First-principles data

Formula, Case, Functional, Remark, Result
SiO2 on (001) silicon (model 2), Si atom (bonded to 1 O at 1.66 Å and 3 Si at 2.34 to 2.46 Å; 2.9 Å from the defect's centre; 2.0 Å into the Si from the interface) at interstitial H (charge 0; spin moment 1 μB; 0.1 Å into the Si from the interface) in a stack, DFT-HSE06, one small model of the interface, IAO partial charge on Si in the ground state 0.60 e
amorphous SiO2 containing one OH for every six silicon atoms (simulated as Si36O75H6), "reaction Si-OH + H2 → Si-H + H2O of one molecule with one Si-OH bond, at one typical 1.62 Å bond of the attacked SiO4 unit, leaving O attached to 1 H and 1 Si, its other bond at 124° to this one", PBE0-D3(BJ) on r2SCAN+rVV10 geometries, not checked against measurements; the glass is a bond-switching model, energy of the pre-reaction complex relative to the gas-phase molecule and the bare glass 0.00 eV
GaF3(01-12) (5-fold-coordinated site), "reaction Ga(acac)* + F* + Hacac(g) → Ga(acac)2* + HF(g) at a top Ga atom (originally bonded to 5 F), periodic surface cell, 2.01 nm² in area", HSE06-D3(BJ)//r2SCAN+rVV10, not checked against measurements; a state may be metastable, ΔE of ligand uptake 0.30 eV
the reaction cyclo[C(CH2CH3)(SiCl3)CHCHCHCH]* → (EtCp)* + SiCl3* on Si-terminated IrSi(011) (axes b < a < c), -, harmonic transition-state theory on rev-vdW-DF2, "this method missed its lab check on barriers; only an estimate, as no saddle converged", "lg(k_fwd/s⁻¹) at 200 °C -5.8; lg(k_fwd/s⁻¹) at 300 °C -2.2; lg(k_fwd/s⁻¹) at 400 °C 0.4; log10 of the site-normalized backward rate constant in s⁻¹ at unit coverages, 300 °C -11.7; log10 of the probability of reaction per surface impingement from the gas at 300 °C -6.1"
polar o-HfO2 with 6.25% of the cations replaced by Ti, "film orientation (001), biaxial strain -3%, one Hf30Ti2O64 SQS, switching path: uniform, via Pbcm, oxygen through the cation planes", r2SCAN+rVV10, -, saddle-point volume per cation site 31.48 Å³; calculated bandgap (at the transition state) 3.50 eV
OH-terminated m-ZrO2(-111) (4.5 bridging OH nm⁻²), "Cl atom (in Cl2HHfO; bonded to Hf) of the adsorbed product of the step O-HfCl3* + H2O → O-HfCl2(OH)* + HCl (earlier: HfCl4 binds at O-H and loses Cl as HCl), at a coverage of 0.75/nm²", r2SCAN+rVV10, the product may have lower forms, Cl–Hf bond length 2.38 angstrom; vertical offset Δz from the highest non-H atom of the pre-adsorption surface 2.9 angstrom
Al atom occupying an W site in amorphous WSi2, averaged over sites, DFT-r2SCAN, not checked against measurements; a learned potential made the glass, substitutional formation energy referenced to bulk Al and bulk W 1.08 eV
AlF on Al-terminated γ-TiAl(110), -, rev-vdW-DF2, this method missed its lab check, "surface binding energy of the adsorbate, Eb (negative if bound) -2.10 eV; formation energy with Al(s), HF(g) and H2(g) as reference states -2.05 eV"